MgZr4Ag [P4/mmm] / EAM (force field) / C44 50.47 GPa / Poisson's ratio (Voigt–Reuss–Hill average) 0.356 / longitudinal wave velocity of the polycrystalline aggregate 4.649 km/s / transverse sound velocity v_t of the polycrystalline aggregate 2.199 km/s / Debye characteristic temperature from elastic data 263.1 K